DFT results

tetragonal CoFe2LuC [P4/mmm] was studied in hybrid DFT (HSE06), where its heat of formation equals 0.01 eV per atom.
orthorhombic InAg2Br5 [Cmcm] was studied in DFT-PBEsol, where its heat of formation equals -0.64 eV per atom.
monoclinic Cd5MgSe3Te3 [Pm] was studied in WC, where its heat of formation equals -0.48 eV per atom.
La2AuHgSi2 [P-6m2] was studied in PBEsol+D3(BJ) (remark: doubtful: it includes the strain energy of another functional's geometry), where its heat of formation equals -0.72 eV per atom.
hexagonal Nb4B2GeSe [P-6m2] was studied in DFT (r2SCAN), where its heat of formation equals -0.71 eV per atom.
orthorhombic Sn2MgPbS4 [Cmmm] was studied in hybrid DFT (HSE06), where its heat of formation equals -0.64 eV per atom.
cubic Co7Zr4Ge6 [Im-3m] was studied in DFT-PBEsol, where its heat of formation equals -0.67 eV per atom.
tetragonal Au2CoMg3 [P4/mmm] was studied in RPA@r²SCAN, where its heat of formation equals -0.28 eV per atom.